DFT results

Within DFT-r2SCAN, AlB3O6 (aluminum metaborate) (space group P63/m, no. 176) is found to have a formation energy of -2.71 eV atom⁻¹.